Computed values

r2SCAN run on Zr₅Ge₂Sb [Fmmm], neutral Zr on the Ge site (Zr_Ge), 32-atom supercell, referenced to the pure elements finished: E_form = 3.34 eV